Simulation summary

gaseous Zr(OEt) (name: ethoxozirconium) was studied in G0W0@ωB97X-D3(BJ)//ωB97X-D3(BJ) (remark: not checked against measurements), where its E$_B$ of occupied level 1 (numbered from the HOMO, degenerate levels grouped) equals 5.8 eV, its E$_B$ of occupied level 2 (numbered from the HOMO, degenerate levels grouped) equals 6.3 eV, its E$_B$ of occupied level 3 (numbered from the HOMO, degenerate levels grouped) equals 6.8 eV, its E$_B$ of occupied level 4 (numbered from the HOMO, degenerate levels grouped) equals 11.3 eV, its E$_B$ of occupied level 5 (numbered from the HOMO, degenerate levels grouped) equals 13.8 eV and its E$_B$ of occupied level 6 (numbered from the HOMO, degenerate levels grouped) equals 14.7 eV. Within HSE06-D3(BJ)//r²SCAN+rVV10, a neutral Si atom on P's site in clean GaP(110) surface (1.25 nm² cell) (remark: r2SCAN+rVV10 missed its lab check; its electronic state is in doubt) is found to have an energy change on moving the atom from the sixth layer to the top layer of -0.73 eV, an E(layer 2) − E(layer 6) of -0.25 eV, a subsurface segregation energy from layer 6 to layer 3, negative if favored of -0.16 eV and an energy of the atom in the fourth layer relative to the sixth layer of -0.07 eV. the aqueous cleavage of the In-O bond of InCl2(H2O)-OIn(OH)2(H2O) (a cluster model of In2O3) by HF2⁻ (3 further explicit waters, etchant at 1 mol/L, a path on which the metal first binds the new group) was studied in LC-ωPBE-D3(BJ)/SMD//B3LYP-D4 (remark: this method missed its lab check; includes the metal's uptake of water; the metal may hold too few waters; forms with a further bridge, which can be much lower, were left out), where its ΔG of the reactant complex vs. separated reactants (25 °C) equals -43.2 kJ mol⁻¹, its Gibbs free energy of the first transition state (In-F bond formation) relative to the separated reactants at 25 °C equals -29.1 kJ mol⁻¹, its relative Gibbs energy of intermediate 1 (bond intact, new group other than H2O on the metal center, 25 °C, separated reactants = 0) equals -60.6 kJ mol⁻¹, its Gibbs free energy change ΔG on going from the separated reactants to the second TS (In–F bond formation) at 25 °C equals -32.0 kJ mol⁻¹, its Gibbs energy of the 2nd intermediate with respect to the infinitely separated reactants at 25 °C (bond retained, new group other than water coordinated to the metal) equals -70.0 kJ mol⁻¹ and its relative free energy of TS3 (2 H transfers, 25 °C, isolated reactants = 0) equals -29.9 kJ mol⁻¹. Within PBEsol, the band of the rock of CH3 bonded to C (mixed with the C-C stretch of CH3 bonded to C; the 3rd highest in wavenumber of 5 such; 6 modes per cell) at the reacting site after the step O-H* + Hf(OiPr)4 → O-Hf(OiPr)3* + iPrOH on α-cristobalite SiO$_2$(101) surface with 4.9 single silanol groups per nm² (1.6 nm² cell) (remark: not checked against measurements; another conformer than in r2SCAN+rVV10; the product may have lower forms) is found to have an integrated IR absorption intensity per cell, polarised along the surface normal of 10 km/mol. An O atom (bonded to 1 In, 1 Ga and 2 Zn; 3.66 Å from the defect) at an O vacancy holding one H (charge -1; as H on metal; the missing O was bonded to 2 Ga and 2 Zn; nearest metals Ga at 1.8 Å, Zn at 2.2 Å, Ga at 2.4 Å, Zn at 3.3 Å and Ga at 3.6 Å) in amorphous In-Ga-Zn oxide (In:Ga:Zn = 1:3:2) was studied in r²SCAN (remark: not checked against measurements; a learned potential made the glass; metals trap two of the electrons, and in HSE06 such forms are almost never as stable as charge +1; without the cell's charged background, about 0.2 eV higher per unit of positive charge; with the core hole its sign may differ), where its initial-state O 1s core-level binding energy shift relative to the O average in the defect-free film equals -0.15 eV and its O 1s binding energy shift in the initial-state approximation, relative to the same atom without the defect equals 0.20 eV. Within r²SCAN, O vacancy with added S near the amorphous HfO$_2$/amorphous In$_2$O$_3$ interface (2.0 Å into the amorphous HfO2 from interface 1) (remark: one site in one model; a lower state of another sort isn't counted; a lower structure may be missing; includes a wider rearrangement of the stack; not checked against measurements) is found to have an energy required to remove the S atom to a free atom, with the Fermi level at the VBM of amorphous In$_2$O$_3$ of 7.26 eV and an E$_{bind}$ of S (isolated-atom reference, positive = stable against loss of the atom), E$_F$ at mid-gap of amorphous In$_2$O$_3$ of 5.01 eV. Within r²SCAN, an O atom (bonded to 2 In, 1 Ga and 1 Zn; 2.76 Å from the defect) at an O vacancy holding two H (charge 0; as two H on metals; the missing O was bonded to 2 In and 1 Zn; nearest metals Zn at 2.0 Å, In at 2.1 Å, Zn at 2.9 Å, In at 3.1 Å and Zn at 3.4 Å) in amorphous In-Ga-Zn-O (In:Ga:Zn = 2:1:2) (remark: not checked against measurements; a learned potential made the glass; includes a lasting rearrangement of the glass; with the core hole its sign may differ) is found to have an initial-state O 1s core-level binding energy shift relative to the O average in the defect-free film of 0.23 eV and an O 1s binding energy shift in the initial-state approximation, relative to the same atom without the defect of -0.10 eV. An interstitial silver atom in beta-Si$_3$N$_4$ (charge 0, spin 1/2, about C3h symmetry, nucleus: N with 3 Si at 1.75 to 1.77 Å and 1 Ag at 2.53 Å, 2.53 Å from the atom with the most spin, mean of 3 alike) was studied in HSE06, where its ¹⁴N isotropic hyperfine coupling constant equals 14.0 MHz, its dipolar hyperfine coupling T of ¹⁴N (A∥ = A$_{iso}$ + 2T) equals 2.97 MHz, its ¹⁴N NQCC equals -2.08 MHz, its EFG asymmetry parameter η equals 0.01, its Voronoi spin population of the atom equals 0.062 electrons and its local s-channel spin population (PAW-sphere projection) equals 0.005 electrons. An O atom (bonded to 2 In, 1 Ga and 1 Zn; to 1 In, 1 Ga and 1 Zn without the defect; 2.76 Å from the defect) at an O vacancy (charge +2; the missing O was bonded to 3 In and 1 Zn; nearest metals In at 2.3 Å, In at 2.3 Å, In at 2.4 Å, Zn at 2.8 Å and Zn at 3.3 Å) in amorphous In-Ga-Zn-O (In:Ga:Zn = 2:1:3) was studied in HSE06 on r²SCAN geometries (remark: such values missed their lab check; a learned potential made the glass), where its C_Q (e²qQ/h) of ¹⁷O equals 4.06 MHz. An O atom (neighbours Zn at 1.87 Å (which has 4 O), Zn at 1.89 Å (4 O), Zn at 1.90 Å (4 O)) in amorphous gallium zinc oxide with an atomic Ga:Zn ratio of 1:5 (defect-free, quenched sample 3, 1 eV broadening, energy scale calibrated to ZnO's measured peak) was studied in r²SCAN with half a core hole (remark: not checked against measurements; a learned potential made the glass), where its O K-edge XAS peak cross-section (1st of 3 peaks) equals 1.23 Mb, its maximum cross-section σ$_{max}$ of O K-edge absorption peak 2 of 3 equals 0.53 Mb and its maximum cross-section of the 3rd of 3 peaks in the O K-edge absorption spectrum equals 0.54 Mb. Within r²SCAN-D4//ωB97X-D3(BJ), the gas-phase dissociation ScCl2(NMe2) → ScCl(NMe2) + Cl (remark: not checked against measurements) is found to have a BDE at 0 K of 5.42 eV. The band of the rock of CH3 bonded to Si (the 3rd highest in wavenumber of 3 such; one mode per cell) at the reacting site after the step Si-H* + SiMe3(NMe2) → Si-SiMe3* + HNMe2 on H:Si$_{0.5}$Ge$_{0.5}$(100)-2×1 with both atoms of every dimer singly H-terminated (1.2 nm² cell) was studied in PBEsol (remark: not checked against measurements; one random arrangement of the alloy; the product may have lower forms), where its integrated IR absorption intensity per cell, polarised along the surface normal equals 0.1 km/mol. Within harmonic transition-state theory on RPBE//rev-vdW-DF2, the step in which adsorbed WCl$_6$ and adsorbed H react to give adsorbed WCl$_5$ and adsorbed HCl on W(110) (remark: only an estimate, as no saddle converged; further bonds break past the saddle) is found to have a log10 of the forward reaction rate per site in s⁻¹ at unit coverages and 200 °C of 8.2, a log10 of the forward reaction rate per site in s⁻¹ at unit coverages and 300 °C of 9.0, a log10 of the forward reaction rate per site in s⁻¹ at unit coverages and 400 °C of 9.6 and a log₁₀(k_−1/s⁻¹), reverse step, per site with θ = 1 for each reacting adsorbate, T = 300 °C of -0.6. Within HSE06 + one-dimensional multiphonon theory, interstitial gallium in 3C-GaP (net spin 1 μB at charge 0 and 0 μB at charge -1) (remark: one charge is never the lowest (negative U); from an extrapolated curve; such values missed their lab check badly, and real capture can be far faster) is found to have a σ$_n$ (direct multiphonon, 300 K, q = 0) of 1.7e-15 cm², a σ$_n$ (direct multiphonon, 150 K, q = 0) of 4.5e-16 cm², a σ$_n$ (direct multiphonon, 450 K, q = 0) of 2.7e-15 cm², an electron capture coefficient C$_n$ at 300 K by direct multiphonon capture, initial charge state 0 of 3.3e-08 cm³/s and an E$_a$ of the electron capture cross section around 300 K, defect initially in charge state 0 of 0.04 eV. A silicon–sulfur defect pair (Si$_\text{Al}$–S$_\text{N}$) in wurtzite AlN (charge +1, spin 1/2, about Cs symmetry, nucleus: Al with 4 N at 1.87 to 1.90 Å, 4.94 Å from the atom with the most spin, mean of 2 alike) was studied in DD-PBE0 on HSE06 geometries (remark: the isotropic part lacks core polarization), where its ²⁷Al isotropic hyperfine coupling constant equals 23.0 MHz and its ²⁷Al anisotropic hyperfine constant b (A∥ = a + 2b) equals 1.17 MHz. the reaction Ti(N(CH3)2)3Cp(g) + SiH3N(CH3)2(g) → TiSi(s) + HN(CH3)2(g) + 3 CH3NCH2(g) + 5/2 C2H4(g) was studied in RPBE//rev-vdW-DF2 (remark: this method missed its lab check, putting depositions too far uphill), where its reaction energy (electronic) equals 2.77 eV, its reaction free energy ΔG(T = 200 °C, p$_i$ = 1 bar for each gas) equals -0.80 eV, its reaction free energy ΔG(T = 300 °C, p$_i$ = 1 bar for each gas) equals -1.51 eV and its reaction free energy ΔG(T = 400 °C, p$_i$ = 1 bar for each gas) equals -2.21 eV. Within r²SCAN, Ga vacancy (V_Ga) near the heterojunction of pseudomorphic Al$_{0.25}$Ga$_{0.75}$N with GaN(0001) (1.6 Å into the GaN from interface 2, the N face, (000-1), of GaN against Al0.25Ga0.75N, at a site bonded to 4 N) (remark: one site in one model; one charge is only metastable; the defect moves or rebonds away from this site; the same calculation in HSE06 missed its lab check) is found to have a (+4/+3) charge transition level above the VBM of GaN of -0.46 eV. polar orthorhombic (Pca21) HfO2 with Y on 6.25% of the cation sites and H on 3.12% of the anion sites (stress-free, one quasi-random Hf30Y2O62H2 cell, uniform polarization reversal through the tetragonal structure) was studied in r²SCAN+rVV10 (remark: this method missed its lab check; real films switch at far lower fields), where its intrinsic coercive field for forward switching, from the steepest slope of the energy path equals 16.3 MV/cm and its backward-switching intrinsic E$_c$, from the steepest gradient of the energy–polarization path equals 15.1 MV/cm. the surface reaction in which Ir(chd)* and O* give Ir* and cyclo[CH(O)CHCH$_2$CH$_2$CHCH]* on an Ir(100) slab (chd: 1,3-cyclohexadiene) was studied in rev-vdW-DF2 (remark: this method puts whole depositions too far uphill), where its ΔE$_{rxn}$ (species adsorbed separately) equals 0.33 eV. Interstitial Ar in HfZrO4 in P21 (an ordered alloy) was studied in r²SCAN (remark: the guest may have taken a host atom's site), where its distance between Ar and its nearest neighbor Hf in the +2 charge state equals 2.44 Å. An O atom (bonded to 1 In and 3 Zn at 1.95 to 2.16 Å) in amorphous In-Zn oxide (In:Zn = 1:5) (defect-free, quenched sample 3) was studied in r²SCAN with semicore states (remark: such values missed their lab check; a learned potential made the glass), where its C_Q (e²qQ/h) of ¹⁷O equals 1.26 MHz. An O atom (bonded to 4 Hf at 2.16 to 2.22 Å; 4.1 Å from the defect's centre; 3.5 Å into the amorphous HfO2 from the interface) at an O vacancy (charge 0; 1.0 Å into the amorphous HfO2 from the interface) in a stack of HfO$_2$ on (001)-oriented Si was studied in PBEsol ΔSCF on HSE06 geometries (remark: atoms' shifts narrowly missed their lab check; one small model of the interface), where its ΔE$_B$(O 1s) relative to the same atom in the defect-free system equals 0.04 eV, its initial-state contribution to the O 1s core-level shift relative to the same atom without the defect equals 0.15 eV and its final-state component of the O 1s CLS vs. the same atom in the defect-free cell equals -0.11 eV. Within PBEsol ΔSCF on r²SCAN+rVV10 geometries, a surface O atom (bonded to 2 Hf, and to Ta of the adsorbate; 0.3 Å below the adsorbate-free surface's top heavy atom) beside intact adsorbed TaCl5 on clean (001) face of HfO$_2$ in the monoclinic phase (coverage 0.95 per nm²) (remark: its lab check passed, but had no case like this; the surface is metastable, as it has a lower form; at best metastable, as a reacted form is lower) is found to have an O 1s BE (vs. E$_{vac}$ of the adsorbate-free surface, one-point calibration to experiment) of 536.59 eV and an O 1s core-level shift with respect to the substrate line of 0.41 eV. BP (F-43m) at a substitutional Se doping level of 6.7×10²⁰ cm⁻³ (P-site dopant fraction x = 1.56%) (periodic array of neutral dopants, at the undoped r2SCAN lattice, no spin-orbit coupling) was studied in LAK on r²SCAN geometries (remark: not checked against measurements), where its Fermi energy measured from the bottom of the conduction band in the dopant-free host with as many added electrons and a uniform neutralizing background equals 0.188 eV. Within HISS, interstitial H near the interface of SiO2 on GaN(1-100) (3.5 Å into the amorphous SiO2 from interface 2, bonded to 1 O at charge +1, bonded to 1 Si at charge -1, Fermi level at the VBM of GaN, against H2 molecules) (remark: one site in one model; not checked against measurements) is found to have a formation energy, charge state 0 of 2.33 eV and a formation energy, charge state -1 of 4.18 eV. A surface O atom (bonded to 2 Al, and to Ni of the adsorbate; accepting an H bond from O; 0.1 Å below the adsorbate-free surface's top heavy atom) beside the adsorbed product of the step O-H* + NiCp2 → O-Ni(C5H5)* + CpH on hydroxylated (0001) surface of α-Al$_2$O$_3$ with a bridging OH density of 15.3 nm⁻² (coverage 0.73 per nm²) was studied in HSE06 ΔSCF on r²SCAN+rVV10 geometries (remark: its lab check passed, but had no case like this; the product may have lower forms), where its O 1s BE (vs. E$_{vac}$ of the adsorbate-free surface, one-point calibration to experiment) equals 532.83 eV and its O 1s core-level shift with respect to the substrate line equals -1.32 eV. Nb occupying a single Si vacancy 4.2 Å below the MnP-type RhSi(011) surface with Si termination (axes b < a < c) was studied in RPBE on rescaled rev-vdW-DF2 geometries (remark: the same calculation in rev-vdW-DF2 missed its lab check on pure metals; a whole plane shifted sideways, so it may depend on the slab's size), where its substitution energy of Nb for Si relative to bulk Nb and bulk Si equals 2.14 eV. Y_Ru in a-Ru$_{70}$Ta$_{30}$ (mean over sites) was studied in r²SCAN (remark: not checked against measurements; a learned potential made the glass; only 1 site gave a value; sites were chosen for an easy hop of the host's atom), where its energy barrier for hopping into an adjacent Ru vacancy equals 0.48 eV. Within HSE06 ΔSCF on r²SCAN geometries, an O atom (neighbours Ga at 1.80 Å (which has 4 O), Ga at 1.84 Å (3 O); 3.79 Å from the defect) at an O vacancy holding one H (charge -1; as H on metal; the missing O was bonded to 3 Ga; nearest metals Ga at 1.9 Å, Ga at 2.0 Å, Ga at 2.5 Å, Ga at 2.9 Å and Zn at 3.0 Å) in amorphous gallium zinc oxide with an atomic Ga:Zn ratio of 5:1 (remark: not checked against measurements; a learned potential made the glass; metals trap two of the electrons; includes a lasting rearrangement of the glass; without the cell's charged background, about 0.2 eV higher per unit of positive charge) is found to have an O 1s chemical shift in binding energy, referenced to the average of all O sites in the defect-free film of -1.65 eV. CoCl2 adsorbed on Co/Si-terminated CoSi(100) precovered with 20.5 Co per nm² (1.17 nm² cell) was studied in rev-vdW-DF2 (remark: this method missed its lab check on clean surfaces; it may split as it lands), where its adsorption energy (negative values indicate binding) equals -4.44 eV and its adsorption energy penalty vs. the clean surface (positive = weaker binding) equals -0.46 eV. zinc blende ZnO doped with 4.17% Mn on the cation sites (stress-free, one quasi-random Zn46Mn2O48 cell) was studied in r²SCAN+rVV10, where its mean Bader net atomic charge on zinc equals 1.28 e, its mean Bader net atomic charge on manganese equals 1.42 e and its mean Bader net atomic charge on oxygen equals -1.29 e. Within PBE0-D3(BJ)//ωB97X-D3(BJ), the gas-phase dissociative electron attachment e⁻ + TiCl3(dmp) → TiCl2(dmp) + Cl⁻ (dmp: 3-dimethylaminopropyl) (remark: not checked against measurements) is found to have a reaction threshold energy from thermochemistry at 0 K of 0.04 eV.